{"formula": "tetragonal Cs3Mn2Cl2F5", "sg": "I4/mmm", "xc": "r2SCAN+U", "net moment [μB/atom]": 0.0}
{"formula": "SrNiCuSi", "sg": "P-3m1", "xc": "r2SCAN", "energy of formation [eV/atom]": -0.4}
{"formula": "monoclinic KAuP2", "sg": "C2/c", "xc": "r2SCAN", "nearest neighbours (P–P) [Å]": 2.20, "nearest neighbours (Au–P) [Å]": 2.37, "nearest neighbours (K–Au) [Å]": 3.20}
{"formula": "orthorhombic ScMn2CP", "sg": "Cmcm", "xc": "r2SCAN", "interband ε2 (3 eV)": 12, "interband ε2 (5 eV)": 9.4}
{"formula": "Cs3AsTe3", "sg": "C2/m", "xc": "r2SCAN with spin–orbit coupling", "valence spin splitting [meV]": 0.00, "valence spin splitting coefficient α [eV Å]": 0.00, "conduction spin splitting [meV]": 0.00, "conduction spin splitting coefficient α [eV Å]": 0.00}
{"formula": "rhombohedral Sc6ReO12", "sg": "R-3", "xc": "r2SCAN", "sizes of spin moments (with spin-orbit coupling, Re) [μB]": 0.40}
{"formula": "trigonal TiNbN", "sg": "P3m1", "xc": "HSE06", "calculated band gap [eV]": 0.0}
{"formula": "Sc5As2Se", "sg": "Pnma", "xc": "r2SCAN", "states at the Fermi level per eV per atom of its element (Sc 3d)": 0.91, "states at the Fermi level per eV per atom of its element (As 4s)": 0.005, "states at the Fermi level per eV per atom of its element (As 4p)": 0.061, "states at the Fermi level per eV per atom of its element (Se 4p)": 0.042}